Calculated properties

Formula & Space group & System & Method & Remark & Result \\
\hline
alpha-Al2O3 & R-3c & Mg on Al's site next to interstitial Cu, charge -1, spin 1/2, about C3 symmetry, nucleus: Mg with 6 O at 1.91 to 2.20 Å, part of the defect, 2.48 Å from the atom with the most spin & r2SCAN on HSE06 geometries & this charge is never the stable one & magnesium-25 quadrupole coupling constant eQV_zz/h 13.2 MHz; site spin magnetisation (Voronoi-cell integration) 0.001 electrons \\
MgO & - & $\mathrm{Ti_{Mg}}$-$\mathrm{H_{i}}$ complex, charge 0, spin 1/2, about Cs symmetry, nucleus: Mg with 1 H at 1.84 Å and 6 O at 2.09 to 2.26 Å, 2.87 Å from the atom with the most spin, mean of 2 alike & r2SCAN on HSE06 geometries & - & magnesium-25 quadrupole coupling constant eQV_zz/h -3.16 MHz; site spin magnetisation (Voronoi-cell integration) 0.004 electrons \\
wurtzite GaN & P63mc & Fe on Ga's site next to Mg on Ga's site, charge 0, spin 2, about Cs symmetry, nucleus: Mg with 4 N at 2.02 to 2.14 Å, part of the defect, 3.15 Å from the atom with the most spin & PBEsol on HSE06 geometries & - & magnesium-25 quadrupole coupling constant eQV_zz/h 8.17 MHz; site spin magnetisation (Voronoi-cell integration) 0.004 electrons \\
h-BN & P6$_{3}$/mmc & $\mathrm{Mg_{B}}$-$\mathrm{v_{N}}$ complex, at the measured lattice, charge -1, spin 1/2, about Cs symmetry, nucleus: Mg with 3 N at 1.91 to 2.34 Å, part of the defect, 2.36 Å from the atom with the most spin & DD-PBE0 on HSE06 geometries & - & magnesium-25 quadrupole coupling constant eQV_zz/h 17.8 MHz; site spin magnetisation (Voronoi-cell integration) 0.089 electrons \\
wurtzite AlN & P63mc & Mg on Al's site next to Y on Al's site, charge 0, spin 1/2, about Cs symmetry, nucleus: Mg with 4 N at 1.98 to 2.12 Å, part of the defect, 2.12 Å from the atom with the most spin & DD-PBE0 on HSE06 geometries & - & magnesium-25 quadrupole coupling constant eQV_zz/h 15.4 MHz; site spin magnetisation (Voronoi-cell integration) 0.001 electrons \\
β-Si$_{3}$N$_{4}$ & - & $\mathrm{Al_{Si}}$-$\mathrm{Mg_{Si}}$ complex, charge 0, spin 1/2, about C1 symmetry, nucleus: Mg with 4 N at 1.91 to 2.05 Å, part of the defect, 2.05 Å from the atom with the most spin & HSE06 hybrid DFT & - & magnesium-25 quadrupole coupling constant eQV_zz/h -17.6 MHz; EFG asymmetry parameter η 0.49; site spin magnetisation (Voronoi-cell integration) -0.003 electrons; PAW-sphere s spin population of the atom -0.001 electrons; p contribution to the site's PAW-sphere spin magnetisation -0.002 electrons \\
wurtzite ZnO & P63mc & Ag on Zn's site next to Mg on Zn's site, charge +1, spin 1, about C1 symmetry, nucleus: Mg with 4 O at 1.93 to 1.96 Å, part of the defect, 3.35 Å from the atom with the most spin & r2SCAN on HSE06 geometries & - & magnesium-25 quadrupole coupling constant eQV_zz/h -2.76 MHz; site spin magnetisation (Voronoi-cell integration) -0.002 electrons \\
monoclinic HfO$_{2}$ & - & $\mathrm{Mg_{Hf}}$-$\mathrm{Ta_{Hf}}$ complex, charge -2, spin 1/2, about C1 symmetry, nucleus: Mg with 6 O at 2.04 to 2.26 Å, part of the defect, 3.15 Å from the atom with the most spin & PBEsol on HSE06 geometries & - & magnesium-25 quadrupole coupling constant eQV_zz/h 3.06 MHz; site spin magnetisation (Voronoi-cell integration) 0.001 electrons \\